HSE06 gives Al on Mg's site next to a vacancy of O in MgO (Fm-3m) a binding energy Eb (EF at the VBM, energy cost of separating the pair) of -0.76 eV, a binding energy Eb (EF at midgap, energy cost of separating the pair) of -0.46 eV, a binding energy Eb (EF at the CBM, energy cost of separating the pair) of 0.03 eV and a binding energy Eb (neutral defects, energy cost of separating the pair) of 0.03 eV.
r2SCAN predicts that the (100) face of Y-Al compound Y2Al (Pnma) (top layer Y, then Y and Al) has a direction-averaged surface stress (tensile positive) of 1.0 N/m.
HSE06 gives a random alloy of Ni0.5Mg0.5O (Fm-3m) a theoretical Eg of 4.87 eV.
RPA+ on r2SCAN's orbitals gives Br hopping between interstitial positions in zinc-blende ZnS (1- charge state) (remark: this method missed its lab check) a migration barrier in all three dimensions of 0.39 eV.
r2SCAN+U gives the (10-11) face of sodium manganese chloride Na2Mn3Cl8 (R-3m) (top layer Cl, then Cl and 2 Mn, from the bulk band edges) an electron affinity (EA) of 2.94 eV.
r2SCAN+rVV10 with HSE06 band edges gives a Re atom occupying a Mo lattice site in 3R-molybdenum sulfoselenide a (+1/0) defect level above the top of the valence band of 1.18 eV and a (+1/0) defect level below the bottom of the conduction band of 0.19 eV.
r2SCAN with HSE06 band edges gives a Si-site vacancy in Cu1 Se7 Si1 Tb3 (P6_3) (remark: further charges may be stable; 4f levels left out) a (-2/-4) defect level above the top of the valence band of 1.45 eV and a (-2/-4) defect level below the bottom of the conduction band of 0.91 eV.
r2SCAN+rVV10 with HSE06 band edges predicts that a Co atom occupying an Y lattice site in barium yttrium silver telluride BaYAgTe3 (Cmcm) (remark: further charges may be stable) has a 300 K emission peak width (FWHM) for capture of a VBM hole by the -2 charge state of 0.35 eV.
r2SCAN with HSE06 band edges predicts that a Tl antisite on the K site in potassium thallium oxide KTlO2 (R-3m) (remark: further charges may be stable) has a (+2/0) defect level above the top of the valence band of 1.58 eV and a (+2/0) defect level below the bottom of the conduction band of 0.50 eV.
r2SCAN gives vacancy-assisted diffusion of substitutional Ga on Si sites in diamond-cubic elemental silicon (1- charge state, unpaired electrons: 2) (remark: this method missed its lab check) a migration barrier in all three dimensions of 1.19 eV.
r2SCAN+rVV10 with HSE06 band edges gives a Mg atom occupying an Al lattice site in chalcopyrite copper aluminum telluride a (0/-1) defect level above the top of the valence band of 0.06 eV and a (0/-1) defect level below the bottom of the conduction band of 2.21 eV.
r2SCAN+rVV10 gives the (110) face of stannite-type Cu2CdSiTe4 (top layer half a plane of Cu, then Te) a direction-averaged surface stress (tensile positive) of 0.2 N/m.
r2SCAN+U+rVV10 gives the (111) face of C20H28CoNa2O26 (P-1) (top layer HO3, then CH5O, from the bulk band edges) an ionization potential (IP) of 6.12 eV.
r2SCAN with HSE06 band edges gives O vacancy in Rb2TbYO4 (P-3m1) (site 2d at 1/3 2/3 0.59, in the growth that favours it most) (remark: further charges may be stable) a formation energy ΔEf with the Fermi level at the center of the bandgap of 1.24 eV.
r2SCAN+rVV10 predicts that C6H8CdClO3P (C2/c) has a layer thickness between outermost atomic planes of 14.13 angstrom, an interlayer d-spacing of the bulk of 10.68 angstrom and a closest atomic contact between neighboring layers of 2.40 angstrom.
r2SCAN with HSE06 band edges gives Se on P's site in RhSbP (P21/c) (in the growth that favours it most) (remark: further charges may be stable) a formation energy in the +1 charge state with the Fermi level at the valence band maximum of 0.09 eV and a formation energy in the 0 charge state with the Fermi level at the valence band maximum of 0.69 eV.
r2SCAN predicts that the (101) face of barium lutetium oxide BaLu2O4 (Pnma) (top layer Lu, then BaO) has a theoretical electronic band gap of the surface of 0.00 eV.
r2SCAN with HSE06 band edges predicts that a Te-site vacancy in Ba1 O7 Te2 Zn1 (Ama2) (4b site (0.25, 0.43, 0.25), under growth conditions most favorable to the defect) (remark: further charges may be stable) has a formation energy ΔEf with the Fermi level at the center of the bandgap of 4.47 eV.
r2SCAN gives the (130) face of zirconium indium nitride Zr3InN (Cmcm) (top layer In, then 3 Zr) a specific surface energy of 1.67 J m-2.
r2SCAN gives the (011) face of strontium zinc aluminum germanide SrZn2AlGe (Imm2) (top layer half a plane of Sr, then Zn and, on the other side, top layer half a plane of Sr, then Al) a surface energy averaged over both terminations of 0.98 J m-2 and an azimuthally averaged mean surface stress (tensile > 0) of 0.9 N/m.
r2SCAN predicts that the (010) surface of BaVN2 (Cmce) (ending in Ba over N, from the bulk band edges) has an electron affinity (EA) of 1.69 eV.
PBE0 gives a Ti–vacancy defect pair (Ti_{Hf}–V_{Si}) in zircon-type hafnium orthosilicate (remark: Ti_Hf–v_Si(-4) may not be converged; Ti_Hf–v_Si can rearrange into a lower defect) a (-3/-4) defect level above the top of the valence band of 3.38 eV.
r2SCAN predicts that the (111) face of Pt-Pd-Al compound Pt2PdAl (Fmmm) (top layer Pt, then PtAl) has a specific surface energy of 1.76 J m-2.
r2SCAN with HSE06 band edges gives an As antisite on the Al site in CuPt-ordered GaAlAs2 (R3m) a (+2/+1) defect level above the top of the valence band of 0.54 eV, a (+2/+1) defect level below the bottom of the conduction band of 1.18 eV, a (+1/0) defect level above the top of the valence band of 0.97 eV and a (+1/0) defect level below the bottom of the conduction band of 0.74 eV.
r2SCAN predicts that the Ca_Ir–Ir_Ca double antisite in perovskite calcium iridate (charge: 0) has an energy required to interchange two atoms on nearby lattice sites of 2.43 eV.
r2SCAN predicts that barium hexafluoroiridate(IV) (R-3) has a minimum iridium–fluorine bond distance d_min of 1.95 angstrom and a minimum barium–fluorine bond distance d_min of 2.80 angstrom.
r2SCAN predicts that cubic LaMn7O12 has a mean atomic volume of 10.4 A^3/atom.
DD-RSH-CAM gives an O-site vacancy in magnesium hafnium oxide MgHf2O5 (Cmcm) (crystallographic site 8f, atomic coordinates (0, 0.05, 0.11)) (remark: further charges may be stable) a (-1/-2) defect level above the top of the valence band of 7.41 eV and a (-1/-2) defect level below the bottom of the conduction band of 0.65 eV.
r2SCAN+rVV10 gives MgCdZn2Se4 (I-42m) a convex hull distance ΔE_hull of 22 meV per atom, an energy of cohesion of 3.11 eV atom⁻¹ and a density of 4.90 g cm⁻³.
HSE06 predicts that the (010) surface of Ca4PNSe (Cmcm) (ending in Ca over Ca and PSe, from the bulk band edges) has an electron affinity (EA) of 1.85 eV.
DD-RSH-CAM predicts that C on O's site in A-type Y2O3 (P-3m1) (site 1a at 0 0 0) (remark: further charges may be stable) has a (+1/-1) defect level above the top of the valence band of 3.73 eV, a (+1/-1) defect level below the bottom of the conduction band of 3.28 eV, a (-1/-2) defect level above the top of the valence band of 4.43 eV and a (-1/-2) defect level below the bottom of the conduction band of 2.59 eV.
r2SCAN+rVV10 gives the (10-11) surface of CrSn3Se6 (R3) (ending in Sn over Se and, on the other side, ending in Se over Sn) a surface energy averaged over both terminations of 0.46 J m-2 and an azimuthally averaged mean surface stress (tensile > 0) of 0.7 N/m.